Computed values

Calculations on Sb$_{2}$S$_{3}$ (space group R-3c, rhombohedral) with HSE yield a calculated minimum direct band gap of 1.704 eV and a median optical transition energy of 4.297 eV. When Sb2S3 (Pnma) is measured, the smallest direct gap is 1.72 eV (single crystal, direct, optical absorption).